Q: What does PBEsol on rescaled r2SCAN geometries give for fluorine trapped by the tantalum vacancy in tetragonal N2 Ta1 Ti1 [#141] (remark: not checked against measurements; the real crystal is probably full of vacancies, unlike this ideal one; the lone vacancy reconstructs, with one Ti atom moved from its own site to a site of Ta)?
A: The base-10 logarithm of the number of vacancies per host atom needed to bind half of the fluorine atoms at 100 °C is -28.1, the base-10 logarithm of the number of vacancies per host atom needed to bind half of the fluorine atoms at 400 °C is -15.5 and the base-10 logarithm of the number of vacancies per host atom needed to bind half of the fluorine atoms at 800 °C is -9.7.